Simulation summary

According to r2SCAN on r2SCAN+rVV10 geometries, a slab model of the tetragonal Hf0.5Zr0.5O2 (112) surface (P42/nmc, free-standing, 8 cation layers) (indexed on a 3.6 × 3.6 × 5.2 Å cell, Hf and Zr in alternate planes, with 3 HCl taken up on each face per 37 Å² cell) (remark: not checked against measurements; it may have no barrier to the lower form; sensitive to the arrangement of H; only metastable) has a vacuum-level difference ΔE_vac between the two sides (absolute value) of 0.02 eV.
At the r2SCAN+rVV10 level, a free-standing (110) slab of monoclinic (P21/c) ZrO2 with 8 cation layers (with 1 NH3 taken up on each face per 39 Å² cell) (remark: not checked against measurements; sensitive to the arrangement of H) shows a vacuum-level difference ΔE_vac between the two sides (absolute value) of 0.00 eV and a change in ionization potential relative to the bare film (from the bulk VBM, averaged over both surfaces) of -1.21 eV.
According to r2SCAN on r2SCAN+rVV10 geometries, a free-standing (011) slab of monoclinic (P21/c) HfO2 with 8 cation layers (with 2 H2O taken up on each face per 37 Å² cell) (remark: not checked against measurements; sensitive to the arrangement of H) has a vacuum-level difference ΔE_vac between the two sides (absolute value) of 0.01 eV.